Crystal, Symmetry, Theory, Remark, Total magnetic moment per atom [μ_B/atom]
Sc6Be7Si5, P-62m, PBE, -, 0.00
hexagonal NaSbSn, "P6_3mc, #186", PBE, -, 0.00
trigonal sodium yttrium oxide, "P3m1, #156", r2SCAN+rVV10, -, 0.00
monoclinic CoLu2NiO6, "P2_1/c, #14", HSE06, -, 0.30
hexagonal AgCdLu, "P-62m, #189", r²SCAN, -, 0.00
triclinic CsScSn2Te6, "P1, #1", HSEsol, -, 0.00
rhombohedral Ba2NSnSr, "R-3m, #166", r2SCAN+rVV10, -, 0.00
Zr2Te3Br, P21/m, r2SCAN+rVV10, -, 0.00
trirutile-type nickel(II) antimonate, -, r2SCAN+U, -, 0.00
Zn2Al3Hf2N7, R3m, r²SCAN, -, 0.00
orthorhombic FeMn4Ru, "Cmmm, #65", r²SCAN, the magnetic order is undecided, 0.00
orthorhombic HfOsRe, "Cmcm, #63", PBE, -, 0.00
tetragonal AsCaMn, "P4/nmm, #129", PBE, -, 0.00
orthorhombic GeMnTa, "Pnma, #62", r²SCAN, -, 0.72
rhombohedral Ca2Ge2Ni3, "R-3m, #166", r²SCAN, -, 0.00
AgTl3, Pm-3m, r²SCAN, -, 0.00
Cr3PtN, P-4m2, r²SCAN, -, 0.00
monoclinic Cs2CuSe4Ta, "C2, #5", r2SCAN+rVV10, -, 0.00
LiIrBeSi, F-43m, PBE, -, 0.00
CsMoBr3, I4/mcm, r2SCAN+U+rVV10, the magnetic order is undecided, 0.80
tetragonal Ba3Fe3O12Sr2, "P4/mmm, #123", r2SCAN+U, the magnetic order is undecided, 0.60
In2AlF5, P4/mmm, r²SCAN, -, 0.00
tetragonal Bi2CuLa, "P4/nmm, #129", r²SCAN, -, 0.00
monoclinic NaLuW, "C2/c, #15", HSE06, -, 0.00